DFT results

Within r2SCAN, from the optical spectrum, KCaTa2O6 [Pmn21] is found to have a plasma energy of the free electrons of 3.68 eV.
Within r2SCAN+rVV10, from the optical spectrum, In4ON3 [P-43m] is found to have a plasma energy of the free electrons of 3.38 eV.
Within r2SCAN, from the optical spectrum, NaBa3O2 [Pmmn] (wavelength: 633, thickness: 10) is found to have a plasma energy of the free electrons of 2.11 eV.
N16 Sc1 Ti13 [P4/mmm, #123] was studied in r2SCAN, from the optical spectrum, where its plasma energy of the free electrons equals 5.17 eV.
Within r2SCAN, from the optical spectrum, Ir1 Rh5 Ru1 V1 [Immm, #71] is found to have a plasma energy of the free electrons of 7.06 eV.
Nd1 Ni2 Sb2 [I4/mmm, #139] was studied in r2SCAN, from the optical spectrum, where its plasma energy of the free electrons equals 4.38 eV.
Pd5 Te2 [C2/m, #12] was studied in r2SCAN, from the optical spectrum, where its plasma energy of the free electrons equals 4.10 eV.
Within PBEsol, from the optical spectrum, TiMoRe2 [Fm-3m] (wavelength: 633, thickness: 10) is found to have a plasma energy of the free electrons of 4.22 eV.
Bi4 Ga4 In8 O21 [Cm, #8] (wavelength: 633, thickness: 10) was studied in r2SCAN, from the optical spectrum, where its plasma energy of the free electrons equals 3.97 eV.
Nd1 Sc1 Te6 [C2/m, #12] was studied in r2SCAN+rVV10, from the optical spectrum, where its plasma energy of the free electrons equals 5.90 eV.
N32 Sc15 Ti16 [P-4m2, #115] (wavelength: 633, thickness: 10) was studied in r2SCAN, from the optical spectrum, where its plasma energy of the free electrons equals 3.52 eV.
Ag8 Nb3 O13 Sr3 Ti1 [C2, #5] (wavelength: 633, thickness: 10) was studied in r2SCAN+rVV10, from the optical spectrum, where its plasma energy of the free electrons equals 3.15 eV.
Within r2SCAN, from the optical spectrum, Ca1 S7 Sb1 Y6 [F-43m, #216] is found to have a plasma energy of the free electrons of 3.49 eV.
N1 Sc3 Si1 [Pm-3m, #221] was studied in r2SCAN, from the optical spectrum, where its plasma energy of the free electrons equals 4.11 eV.
Within r2SCAN, from the optical spectrum, Ag3 In2 Sc1 [P6₃/mmc, #194] is found to have a plasma energy of the free electrons of 4.73 eV.
Within r2SCAN+rVV10, from the optical spectrum, Bi2 F4 Hg2 O4 Ta1 [P2₁/c, #14] is found to have a plasma energy of the free electrons of 3.24 eV.
O2 S3 Sc4 [P6₃/mmc, #194] was studied in r2SCAN, from the optical spectrum, where its plasma energy of the free electrons equals 2.25 eV.
In1 Rh1 Sm1 [P-62m, #189] was studied in r2SCAN, from the optical spectrum, where its plasma energy of the free electrons equals 3.43 eV.
Hf1 N2 Na1 O2 Sc2 [R-3m, #166] was studied in r2SCAN+rVV10, from the optical spectrum, where its plasma energy of the free electrons equals 3.79 eV.
Within PBEsol, from the optical spectrum, Cu32 Ga1 Ge3 Li16 Si12 [Im-3m, #229] (wavelength: 633, thickness: 10) is found to have a plasma energy of the free electrons of 5.99 eV.
Within r2SCAN, from the optical spectrum, hexagonal Pd₂Ge [P-62m, #189] is found to have a plasma energy of the free electrons of 4.89 eV.
Within PBEsol, from the optical spectrum, N2 S1 Y3 [P-3m1, #164] (wavelength: 555, thickness: 200) is found to have a plasma energy of the free electrons of 3.96 eV.
S5 Sc6 Si1 [C2/m, #12] was studied in r2SCAN, from the optical spectrum, where its plasma energy of the free electrons equals 4.63 eV.
Ga1 Li1 Zn1 [P6₃/mmc, #194] was studied in r2SCAN, from the optical spectrum, where its plasma energy of the free electrons equals 7.07 eV.
Within r2SCAN, from the optical spectrum, Ca4 Pb3 Tl1 [P4/mmm, #123] is found to have a plasma energy of the free electrons of 5.87 eV.
Within r2SCAN, from the optical spectrum, Bi2 Li1 [Pnnm, #58] is found to have a plasma energy of the free electrons of 5.33 eV.
Within r2SCAN, from the optical spectrum, K1 Nb1 O6 Sr1 W1 [Pmmm, #47] is found to have a plasma energy of the free electrons of 4.48 eV.
Ca1 La1 O2 [Fd-3m, #227] was studied in r2SCAN, from the optical spectrum, where its plasma energy of the free electrons equals 3.66 eV.
In1 Sb6 Sn5 [P3m1, #156] was studied in r2SCAN+rVV10, from the optical spectrum, where its plasma energy of the free electrons equals 3.93 eV.
Within r2SCAN+rVV10, from the optical spectrum, Ca1 I2 Te3 Y3 [P3m1, #156] is found to have a plasma energy of the free electrons of 3.39 eV.
Hf4 Li1 Te8 [C2/m, #12] was studied in r2SCAN+rVV10, from the optical spectrum, where its plasma energy of the free electrons equals 2.55 eV.
Within r2SCAN, from the optical spectrum, Hf16 N15 [Im-3m, #229] is found to have a plasma energy of the free electrons of 4.84 eV.